Computed values

r2SCAN meta-GGA predicts that the (100) surface plane of BaAgVTe3 in P21/m, #11 (film thickness 7.8 Å) has a mean NN distance of 2.829 angstrom, a slab thickness between the outermost nuclei of 6.502 angstrom and a shortest interatomic distance of 2.706 angstrom.

HSE06 hybrid DFT predicts that the (110) surface plane of CuAuSn in F-43m, #216 (film thickness 10.7 Å) has an electron work function of 4.56 eV.

DD-RSH-CAM gives S substituting for O (site 3 of 3) in BaMnO3 in R3m (1 in 18) a theoretical width of the largest electronic gap close to E_F of 2.048 eV, a theoretical gap between the highest occupied and lowest unoccupied levels of 2.048 eV, a net spin magnetic moment per cell of 6 μB and a largest atomic spin magnetic moment of 3.196 μB.

r2SCAN meta-GGA gives As incorporated on the Se sublattice (AsSe) (site 2 of 3) in a sheet of ordered MoS0.5Se1.5 (1 of 18 replaced) a unit cell dimension a of 3.282 angstrom, a unit-cell parameter b of 5.679 angstrom, a thickness t measured between outermost atomic centres of 3.398 angstrom, a mean distance between the dopant and its 3 nearest neighbours of 2.556 angstrom and a relative variation of the area per atom of -0.177 %.

DFT (PBEsol) predicts that the (100) surface plane of ZrPt7Ge2 in I4/mmm, #139 (film thickness 6.0 Å) has a theoretical bandgap energy of 0.00 eV.

r2SCAN+D3(BJ) predicts that Mg2Zn4Se4TeS in Cm has a theoretical bandgap energy of 2.08 eV.

r2SCAN meta-GGA gives the (100) surface plane of Pd8Al2Sb in C2/m, #12 (film thickness 6.6 Å) an electron work function of 4.57 eV.

SCAN+rVV10 predicts that CsRb2Ag3Bi2 in R-3m, #166 has a theoretical bandgap energy of 1.21 eV.

r2SCAN meta-GGA predicts that Co2Ni3Pt5Cu6 in P1, #1 has a net magnetization of 0.45 Bohr magnetons per atom.

r2SCAN meta-GGA predicts that MgPt4Ni4 in I4/mmm (remark: doubtful) has a mean atomic volume of 13.3 Å³ per atom.

HSE06+D3(BJ) gives TaMo3S4Se4 in Pm, #6 a theoretical bandgap energy of 0.00 eV.

PET-OMat-S (machine-learned potential) gives SrCuBi in Cmcm a B_0 of 40 GPa.

r2SCAN meta-GGA predicts that Ta2CoNi5Al4 in I4/mmm, #139 has a heat of formation of -0.48 eV per atom.

HSE06 hybrid DFT predicts that the (110) surface of Tl2ZrBr6 in C2/m (11.9 Å film) (remark: doubtful: the cells may differ in a second way, such as a distortion that only some of them made, so their differences needn't come from the stated change) has a theoretical bandgap energy of 3.78 eV.

optB86b-vdW gives the (110) surface of PtPdZn4 in C2/m (13.4 Å film) (remark: doubtful: it includes the strain energy of another functional's geometry) an E_surf of 1.42 J/m².

HSE06 hybrid DFT gives Pt6CuSb in Fm-3m an electronic DOS in a window of about ±0.4 eV centered on the Fermi energy of 0.493 states/eV per atom.

SCAN+rVV10 predicts that the (11-20) surface of CaBi2O6 in P-31m (8.3 Å film) has a VBM depth below vacuum of 7.47 eV.

DFT (PBEsol) predicts that the (100) surface of Cs2MgSnTe4 in I-42m (4.5 Å film) has an electron affinity of 3.65 eV.

MS-B86bl predicts that the (0001) surface plane of ZrZn3 in P63/mmc, #194 (film thickness 8.6 Å) has an electronic DOS in a window of about ±0.2 eV centered on the Fermi energy of 0.500 states/eV per atom.

HSE06 hybrid DFT gives the (010) surface plane of Cu2SiS2Se in Imm2, #44 (film thickness 11.0 Å) an E_surf of 0.26 J/m².

DFT (PBEsol) gives the (11-20) surface plane of chromium gallium carbide in R3m, #160 (film thickness 4.2 Å) an electronic DOS in a window of about ±0.2 eV centered on the Fermi energy of 0.651 states/eV per atom and a near-E_F spin polarization of 4.93 %.

WC gives a (110) thin film of tin monoarsenide (thickness ≈ 12 Å, Ge substituted for the outermost Sn) (remark: doubtful) an electronic DOS in a window of about ±0.2 eV centered on the Fermi energy of 0.376 states/eV per atom.

HSE06 hybrid DFT gives the (11-20) surface plane of W2Al in P-3m1, #164 (film thickness 13.3 Å) an electron work function of 5.03 eV.

r2SCAN+D3(BJ) gives Si incorporated on the Al sublattice (SiAl) (site 2 of 2) in InGaAlSb3 in P3m1, #156 (dopant: Si, 25%) (remark: doubtful) a net spin magnetic moment per cell of 0.120 μB and a largest atomic spin magnetic moment of 0.046 μB.

r2SCAN+rVV10 gives La4CoSnBi in P21/m, #11 an electronic DOS in a window of about ±0.4 eV centered on the Fermi energy of 0.547 states/eV per atom.

HSE12s+SOC predicts that the (010) surface plane of Ca3PdCu in P21/m, #11 (film thickness 8.3 Å) has an electronic DOS in a window of about ±0.2 eV centered on the Fermi energy of 0.504 states/eV per atom.

PET-OMat-S (machine-learned potential) gives ordered Zr0.5Ti1.5CS in P3m1, #156 (remark: without LO-TO splitting) a highest Γ-point phonon frequency of 598 cm⁻¹.

DFT (PBEsol) gives a (110) thin film of PdCd (thickness ≈ 11 Å, Ag substituted for the outermost Cd) an electron work function of 4.86 eV.

SevenNet-0 (machine-learned potential) predicts that the (010) surface plane of PbCdOCl2 in P21/c, #14 (film thickness 12.0 Å) has an E_surf of 0.13 J/m².

r2SCAN meta-GGA gives a neutral missing Ga atom (VGa) (next to 3 P and 1 Sb) in ordered GaP0.5As0.25Sb0.25 in Pm, #6 (32 atoms per supercell, pure elements as reference) a ΔE_f of 3.00 eV.

DFT-LDA predicts that Mg incorporated on the Mn sublattice (MgMn) (next to 4 Ge and 4 Mn) in inverse Heusler Mn2CoGe (dopant: Mg, 25%) has an electronic DOS in a window of about ±0.4 eV centered on the Fermi energy of 0.665 states/eV per atom, a near-E_F spin polarization of 36.77 %, a net spin magnetic moment per cell of 7.087 μB and a largest atomic spin magnetic moment of 2.764 μB.

r2SCAN+rVV10 predicts that a sheet of SnGeS2Se2 in P21/m (4 layers) has a mean NN distance of 2.509 angstrom, a thickness t measured between outermost atomic centres of 21.15 angstrom and an average layer-to-layer distance of 6.045 angstrom.